Simulation summary

When ScAlN2 (#8) (+3% strain applied along the [001] axis) is calculated with DFT (r2SCAN), the first-shell Sc bond distance (max.) is 2.161 Å and the average lateral strain is -0.907 %. Experimentally, Se (amorphous) has a Poisson's ratio of 0.329 (glass), a longitudinal speed of sound of 1.84 km/s (ultrasonic) and a transverse speed of sound of 0.96 km/s (290 K). Experimentally, Se (hexagonal, P3121) has a Debye temperature of 151.7 K (calorimetric). When selenium (#152) is calculated with DFT (LDA), the C33 is 119.3 GPa, the C44 is 48.92 GPa, the ν_VRH is 0.234, the polycrystalline longitudinal sound velocity is 3.596 km/s, the vt (polycrystal) is 2.118 km/s and the θD from elastic constants is 246.3 K. When HfTa2Nb2N5 (I4mm) (+1.6% biaxial strain in the (001) plane) is calculated with DFT-PBEsol, the lattice parameter a is 3.146 Å, the c-axis length is 22.14 Å, the calculated density is 12.06 g/cm³, the mean nearest-neighbor separation is 2.185 Å, the shortest bond length from Nb to its first coordination sphere is 2.190 Å and the first-shell Nb bond distance (max.) is 2.338 Å. When Ta3PtSi4 (#6) ((001) plane strained biaxially by +1%) is calculated with DFT-PBEsol, the first-shell Pt bond distance (max.) is 2.401 Å and the perpendicular strain ε⊥ along the (001) normal is -1.460 %. When NaVO2S (P4/mmm) is calculated with DFT-PBEsol, the mean atomic volume is 13.0 Å³ per atom. When BST50 (#25) is calculated with SCAN, the mean atomic volume is 12.4 Å³ per atom. When Ta2InC (#194) is calculated with DFT-PBE, the mean atomic volume is 15.7 Å³ per atom. When BiGaSe2Te (#160) is calculated with PET-OMat-S (machine-learned potential) (remark: doubtful: it includes the strain energy of another functional's geometry), the formation energy per atom is -0.28 eV atom⁻¹.